Simulation summary

PBE predicts that the (11-20) surface of HfZrCN in R3m (4.9 Å film) has a surface energy σ of 3.20 J m-2.
r2SCAN predicts that the (111) surface of C in Fd-3m (16.5 Å film, hydrogen-capped) has an electron affinity (EA) of 0.44 eV.
HSE06@PBE predicts that an ultrathin sheet of Sb2SSeTe in R3m (number of layers: 2) (remark: doubtful) has an electron affinity (EA) of 4.28 eV.
RPBE predicts that a neutral Ge(Si) center in ordered Ge0.75Si0.25 in R-3m (72-atom supercell, Si-rich conditions) (remark: doubtful: it includes the strain energy of another functional's geometry) has a ΔEf of -0.01 eV.